{"compound": "•Si≡C_3 centre near the polar-face 4H-SiC/SiO2 interface", "system": "0.8 Å into the 4H-SiC from interface 1, the Si face, (0001), of 4H-SiC against SiO2, total charge +1, reaction: Si-H + H on an anion → bare Si + H2", "method": "HSE06 hybrid DFT", "remark": "one path at one site in one model; the H2 is bound to the site; this method missed its lab check", "energy of the initial state relative to the neutral dangling bond alone, H2 in the gas and a hole at the valence edge of 4H-SiC [eV]": -1.99, "energy of the transition state relative to the neutral dangling bond alone, H2 in the gas and a hole at the valence edge of 4H-SiC [eV]": -1.08, "energy of the final state relative to the neutral dangling bond alone, H2 in the gas and a hole at the valence edge of 4H-SiC [eV]": -1.41}